Calculated properties

[PBEsol] PdPtSi2 (Pm, #6): density = 10.08 g/cm^3, mean distance to the closest neighbouring atom = 2.427 Å, lattice constant a = 5.570 Å, lattice parameter b = 3.533 Å, cell length c = 11.97 Å, β (conventional cell) = 90.05 deg
[PBE+D3(BJ)] 3R-gallium(II) selenide, neutral vacancy on the Ga sublattice (site 1 of 2), 28-atom supercell, Ga-rich conditions: formation energy E_f = 2.43 eV
[rVV10] Bi4S3Se3 (Pm), Pb substituting for Bi (site 7 of 8), 1 in 16: ΔE_sub = 0.46 eV
[PBEsol] TiLuN2 (P4/mmm, #123), (1 1 0) face, t_film = 4.5 Å: density of states within about 0.2 eV of the Fermi energy = 0.504 states/eV per atom
[LDA] Ga3Mg (P63/mmc, #194), neutral Mg-on-Ga antisite defect, 24-atom supercell, Mg-rich conditions (remark: doubtful: it includes the strain energy of another functional's geometry): formation energy E_f = -0.38 eV
[PBEsol] VSeO4 (P21/c): maximum site-projected spin moment = 0.646 μB
[PBEsol] InAlAsSb (R3m), (11-20) surface, 4.4 Å film: electron affinity = 3.77 eV
[PBE] Sn2Zn3MgGe2N8 (P1, #1): electron effective mass m* = 0.12 m_e